{"compound": "cubic Li9NS3", "space_group": "Pm-3m", "method": "the Bethe-Salpeter equation (on r²SCAN's bands)", "total oscillator strength of the lowest bright exciton [per nm³]": 0.52, "ΔE_ST [meV]": 58.7, "f_osc (first bright exciton, optimal polarization) [per nm³]": 0.5, "lowest singlet exciton binding energy from the Bethe–Salpeter equation [eV]": 0.325, "offset of the lowest optically bright exciton above S_1 [meV]": 14, "offset above S_1 of the lowest singlet exciton that is not optically dark [meV]": 14}
{"compound": "orthorhombic Si(OH)2F2", "space_group": "Pbca", "method": "the Bethe-Salpeter equation (on r²SCAN's bands)", "total oscillator strength of the lowest bright exciton [per nm³]": 0.24, "ΔE_ST [meV]": 286.4, "f_osc (first bright exciton, optimal polarization) [per nm³]": 0.7, "lowest singlet exciton binding energy from the Bethe–Salpeter equation [eV]": 1.036, "first bright exciton energy above S_1 [meV]": 611, "offset above S_1 of the lowest singlet exciton that is not optically dark [meV]": 611}
{"compound": "alpha-quartz germania", "method": "the Bethe-Salpeter equation (on r²SCAN's bands)", "total oscillator strength of the lowest bright exciton [per nm³]": 0.23, "ΔE_ST [meV]": 262.5, "f_osc (first bright exciton, optimal polarization) [per nm³]": 0.3, "lowest singlet exciton binding energy from the Bethe–Salpeter equation [eV]": 0.702, "first bright exciton energy above S_1 [meV]": 0.000}
{"compound": "rhombohedral potassium germanium trichloride (KGeCl3)", "space_group": "R3c", "method": "the Bethe-Salpeter equation (on r²SCAN's bands)", "total oscillator strength of the lowest bright exciton [per nm³]": 5.17, "ΔE_ST [meV]": 653.8, "f_osc (first bright exciton, optimal polarization) [per nm³]": 7.8, "lowest singlet exciton binding energy from the Bethe–Salpeter equation [eV]": 0.767, "first bright exciton energy above S_1 [meV]": 0.000, "offset above S_1 of the lowest singlet exciton that is not optically dark [meV]": 0.000}
{"compound": "monoclinic Cs3SiS3", "space_group": "C2/m", "method": "the Bethe-Salpeter equation (on r²SCAN's bands)", "total oscillator strength of the lowest bright exciton [per nm³]": 0.37, "ΔE_ST [meV]": 180.1, "f_osc (first bright exciton, optimal polarization) [per nm³]": 1.1, "lowest singlet exciton binding energy from the Bethe–Salpeter equation [eV]": 0.644, "first bright exciton energy above S_1 [meV]": 0.000}
{"compound": "h-BN", "space_group": "P63/mmc", "method": "the Bethe-Salpeter equation (on r²SCAN's bands)", "total oscillator strength of the lowest bright exciton [per nm³]": 25.63, "ΔE_ST [meV]": 117.7, "lowest singlet exciton binding energy from the Bethe–Salpeter equation [eV]": 0.956, "first bright exciton energy above S_1 [meV]": 83, "measured": "exciton binding energy = 130 meV (hexagonal)"}
{"compound": "orthorhombic K(NH3)2NH2", "space_group": "C2221", "method": "the Bethe-Salpeter equation (on r²SCAN's bands)", "total oscillator strength of the lowest bright exciton [per nm³]": 1.10, "ΔE_ST [meV]": 290.1, "f_osc (first bright exciton, optimal polarization) [per nm³]": 3.3, "lowest singlet exciton binding energy from the Bethe–Salpeter equation [eV]": 1.123, "first bright exciton energy above S_1 [meV]": 35, "offset above S_1 of the lowest singlet exciton that is not optically dark [meV]": 35}
{"compound": "rhombohedral AgMgCl3", "space_group": "R-3", "method": "the Bethe-Salpeter equation (on r²SCAN's bands)", "total oscillator strength of the lowest bright exciton [per nm³]": 0.98, "ΔE_ST [meV]": 537.2, "f_osc (first bright exciton, optimal polarization) [per nm³]": 1.5, "lowest singlet exciton binding energy from the Bethe–Salpeter equation [eV]": 0.897, "first bright exciton energy above S_1 [meV]": 52, "offset above S_1 of the lowest singlet exciton that is not optically dark [meV]": 52}
{"compound": "orthorhombic bromine trifluoride (BrF3)", "space_group": "Cmc21", "method": "the Bethe-Salpeter equation (on r²SCAN's bands)", "total oscillator strength of the lowest bright exciton [per nm³]": 0.20, "ΔE_ST [meV]": 920.0, "lowest singlet exciton binding energy from the Bethe–Salpeter equation [eV]": 2.563, "first bright exciton energy above S_1 [meV]": 1880}
{"compound": "Li2CeBr6", "space_group": "P-31m", "method": "the Bethe-Salpeter equation (on r²SCAN's bands)", "total oscillator strength of the lowest bright exciton [per nm³]": 0.27, "ΔE_ST [meV]": 45.5, "f_osc (first bright exciton, optimal polarization) [per nm³]": 0.4, "lowest singlet exciton binding energy from the Bethe–Salpeter equation [eV]": 1.281, "first bright exciton energy above S_1 [meV]": 256}
{"compound": "hexagonal AgBiCdF6", "space_group": "P-6", "method": "the Bethe-Salpeter equation (on r²SCAN's bands)", "total oscillator strength of the lowest bright exciton [per nm³]": 0.33, "ΔE_ST [meV]": 525.8, "f_osc (first bright exciton, optimal polarization) [per nm³]": 0.5, "lowest singlet exciton binding energy from the Bethe–Salpeter equation [eV]": 1.670, "first bright exciton energy above S_1 [meV]": 1038}
{"compound": "vacancy-ordered double perovskite Cs2ZrBr6", "space_group": "Fm-3m", "method": "the Bethe-Salpeter equation (on r²SCAN's bands)", "total oscillator strength of the lowest bright exciton [per nm³]": 1.44, "ΔE_ST [meV]": 179.1, "f_osc (first bright exciton, optimal polarization) [per nm³]": 1.4, "lowest singlet exciton binding energy from the Bethe–Salpeter equation [eV]": 1.415, "offset of the lowest optically bright exciton above S_1 [meV]": 337}
{"compound": "orthorhombic Rb2HfSe3", "space_group": "Cmcm", "method": "the Bethe-Salpeter equation (on r²SCAN's bands)", "total oscillator strength of the lowest bright exciton [per nm³]": 1.01, "f_osc (first bright exciton, optimal polarization) [per nm³]": 3.0, "lowest singlet exciton binding energy from the Bethe–Salpeter equation [eV]": 0.548, "offset of the lowest optically bright exciton above S_1 [meV]": 0.000, "offset above S_1 of the lowest singlet exciton that is not optically dark [meV]": 0.000}
{"compound": "CeCd(PO4)2", "space_group": "I-4m2", "method": "the Bethe-Salpeter equation (on r²SCAN's bands)", "total oscillator strength of the lowest bright exciton [per nm³]": 0.13, "ΔE_ST [meV]": 98.5, "f_osc (first bright exciton, optimal polarization) [per nm³]": 0.4, "lowest singlet exciton binding energy from the Bethe–Salpeter equation [eV]": 1.092, "first bright exciton energy above S_1 [meV]": 0.000}
{"compound": "alpha-lithium gallium oxide", "method": "the Bethe-Salpeter equation (on r²SCAN's bands)", "total oscillator strength of the lowest bright exciton [per nm³]": 1.07, "ΔE_ST [meV]": 92.2, "f_osc (first bright exciton, optimal polarization) [per nm³]": 3.2, "lowest singlet exciton binding energy from the Bethe–Salpeter equation [eV]": 0.502, "first bright exciton energy above S_1 [meV]": 84, "offset above S_1 of the lowest singlet exciton that is not optically dark [meV]": 84}
{"compound": "monoclinic Li3Ca2SbO6", "space_group": "C2/m", "method": "the Bethe-Salpeter equation (on r²SCAN's bands)", "total oscillator strength of the lowest bright exciton [per nm³]": 0.92, "ΔE_ST [meV]": 208.2, "f_osc (first bright exciton, optimal polarization) [per nm³]": 2.8, "lowest singlet exciton binding energy from the Bethe–Salpeter equation [eV]": 0.732, "first bright exciton energy above S_1 [meV]": 306}